Calculated properties

a Si dangling bond (backed by three Si) near the interface of Si2N2O on Si(001), 1.0 Å into the Si from interface 2, total charge 0, reaction: Si• + HF → Si-F + H
functional: DFT-r2SCAN
remark: one path at one site in one model; not checked against measurements
reaction energy from separated reactants to separated products: 0.50 eV

hydroxylated α-Al2O3(0001), with 15.3 bridging OH per nm², surface O atom (bonded to H and 2 Al, and to Zr of the adsorbate; donating an H bond to O; 0.1 Å above the adsorbate-free surface's top heavy atom) beside the adsorbed product of the step O-H* + Zr(NEtMe)4 → O-Zr(NEtMe)3* + HNEtMe, coverage 0.73 per nm²
functional: r2SCAN on r2SCAN+rVV10 geometries
remark: the product may have lower forms
Bader charge of O (ground state): -1.49 e
Bader charge of O (with the core hole, counting its charge): -0.92 e

amorphous gallium zinc oxide with an atomic Ga:Zn ratio of 5:1, O atom (bonded to 3 Ga; 2.64 Å from the defect) (the lower in shift of 2 such) at an O vacancy with one H 4.0 Å away (charge +1; as H on metal; the missing O was bonded to 3 Ga; the metals nearest to the vacant site are Ga at 1.7 Å, Ga at 2.1 Å, Ga at 2.4 Å, Ga at 3.0 Å and Ga at 3.4 Å)
functional: DFT-r2SCAN
remark: not checked against measurements; a learned potential made the glass; includes a lasting rearrangement of the glass; without the cell's charged background, about 0.2 eV higher per unit of positive charge; with the core hole its sign may differ
initial-state O 1s binding-energy shift (relative to its element's mean in the defect-free film): -0.39 eV
initial-state O 1s binding-energy shift (relative to the same atom without the defect): 0.12 eV

H3PO4-mediated Si–O bond scission in the SiGe model cluster Si(GeH3)3-OH in water, direct reaction in 1 M etchant without forming an adduct, 3 extra explicit solvent waters
functional: ωB97M-V/SMD//B3LYP-D4
remark: this method missed its lab check
Gibbs energy barrier at 25 °C (largest rise from the reactants or any minimum reached first): 67.8 kJ/mol
log10 of the Eyring rate per bond in s⁻¹ (25 °C, 1 mol/L of etchant): 0.9
log10 of the second-order Eyring rate constant per bond in L mol⁻¹ s⁻¹ (25 °C, dilute limit): 0.9